Calculated properties

AlAs [F-43m, no. 216], under a constant hydrostatic pressure of 4 GPa, in tension along [100], other stresses relaxed, stress and strain counted from the hydrostatic state
functional: r2SCAN
remark: on a k-mesh that may miss the band edges; past the first instability in r2SCAN
theoretical E_gap (tensile strain = 27.5%): 0.00 eV
theoretical E_gap (tensile strain = 30%): 0.00 eV
theoretical E_gap (tensile strain = 32.5%): 0.00 eV
theoretical E_gap (tensile strain = 35%): 0.00 eV

HfO2 [Pca21], polar orthorhombic structure, axes b < c < a, in shear on (001) along [010], other stresses relaxed
functional: r2SCAN
remark: on a k-mesh that may miss the band edges
theoretical energy gap Eg at a shearing strain of 10.9%: 4.64 eV

InSb [F-43m, no. 216], in shear on (111) along [1-10], other stresses relaxed
functional: r2SCAN
remark: on a coarse k-mesh that may miss the band edges
band gap at the r2SCAN maximum stress: 0.09 eV

WS2 [P63/mmc, no. 194], cleavage on the (0001) plane, 2H polytype, cut between atomic planes 3.12 Å apart, with S outermost on both sides
functional: r2SCAN+rVV10
remark: on a k-mesh that may miss the band edges
theoretical Eg with the two halves rigidly pulled apart by 1.4 Å: 1.25 eV
theoretical Eg with the two halves rigidly pulled apart by 1.9 Å: 1.26 eV
theoretical Eg with the two halves rigidly pulled apart by 2.6 Å: 1.27 eV
theoretical Eg with the two halves rigidly pulled apart by 3.6 Å: 1.28 eV

Ta2Si [I4/mcm, no. 140], free-standing 0.64 nm diameter [001] nanowire, 10 atoms per repeat, as Ta6Si4
functional: r2SCAN
remark: magnetic here, unlike the bulk, perhaps spuriously; functionals differ widely on its moments
theoretical electronic band gap: 0.38 eV
experimental value: undoped Ta2Si (I4/mcm): band gap = 0 eV (metallic, no gap)

AlSb [F-43m, no. 216], cleavage on the (100) plane, cut between atomic planes 1.54 Å apart, with Al outermost on one side and Sb on the other
functional: r2SCAN
remark: on a k-mesh that may miss the band edges
theoretical Eg with the two halves rigidly pulled apart by 1.4 Å: 0.00 eV
theoretical Eg with the two halves rigidly pulled apart by 1.9 Å: 0.00 eV
theoretical Eg with the two halves rigidly pulled apart by 2.6 Å: 0.00 eV
theoretical Eg with the two halves rigidly pulled apart by 3.6 Å: 0.00 eV

SiC [P63mc], cleavage on the (11-20) plane, 4H polytype, cut between atomic planes 1.54 Å apart, with Si and C outermost on both sides
functional: r2SCAN
remark: on a k-mesh that may miss the band edges
theoretical Eg with the two halves rigidly pulled apart by 1.05 Å: 1.45 eV
theoretical Eg with the two halves rigidly pulled apart by 1.4 Å: 1.20 eV
theoretical Eg with the two halves rigidly pulled apart by 1.9 Å: 0.90 eV
theoretical Eg with the two halves rigidly pulled apart by 2.6 Å: 0.64 eV
theoretical Eg with the two halves rigidly pulled apart by 3.6 Å: 0.67 eV

BaF2 [Fm-3m, no. 225], cleavage on the (100) plane, fluorite-type structure, a cut that shares one atomic plane's atoms between the two sides, with F outermost on both sides
functional: r2SCAN
remark: this cut was chosen for its relaxed work, and a flat one may break fewer bonds; on a k-mesh that may miss the band edges
theoretical Eg with the two halves rigidly pulled apart by 1.05 Å: 5.55 eV
theoretical Eg with the two halves rigidly pulled apart by 1.4 Å: 5.25 eV
theoretical Eg with the two halves rigidly pulled apart by 1.9 Å: 5.05 eV
theoretical Eg with the two halves rigidly pulled apart by 2.6 Å: 4.97 eV
theoretical Eg with the two halves rigidly pulled apart by 3.6 Å: 4.97 eV

MgF2 [P42/mnm, no. 136], rutile-type structure, in shear on (010) along [001], other stresses relaxed
functional: r2SCAN
remark: on a k-mesh that may miss the band edges
theoretical energy gap Eg at a shearing strain of 37.1%: 7.08 eV
theoretical energy gap Eg at a shearing strain of 38.5%: 7.04 eV
theoretical energy gap Eg at a shearing strain of 40.2%: 6.97 eV
theoretical energy gap Eg at a shearing strain of 42%: 6.89 eV

GaSb [F-43m, no. 216], in tension along [110], other stresses relaxed
functional: r2SCAN
remark: on a k-mesh that may miss the band edges
theoretical E_gap (tensile strain = 22.5%): 0.00 eV
theoretical E_gap (tensile strain = 25%): 0.00 eV
theoretical E_gap (tensile strain = 27.5%): 0.00 eV